crystal  case  theory  remark  log10(r/s⁻¹) for barrier crossing per vacant site from the gas at 1 Torr and 25 °C  log10(r/s⁻¹) for barrier crossing per vacant site from the gas at 1 Torr and 250 °C  log10(r/s⁻¹) for barrier crossing per vacant site from the gas at 1 Torr and 600 °C  log10(k/s⁻¹) for barrier crossing from the adsorbed state at 25 °C  log10(k/s⁻¹) for barrier crossing from the adsorbed state at 250 °C  log10(k/s⁻¹) for barrier crossing from the adsorbed state at 600 °C
slab of Si(111) whose top-layer atoms are each capped with one H  etch step (*Si)3Si(NH2) + HCl(g) → (*Si)2SiCl(NH2) + *SiH (HCl breaking the Si-Si back bond), 1.15 nm² supercell  transition-state theory on HSE06-D3(BJ)//r2SCAN+rVV10  r2SCAN+rVV10 missed its lab check on barriers; a lower path may exist  -20.9  -10.9  -5.5  -16.6  -4.1  2.6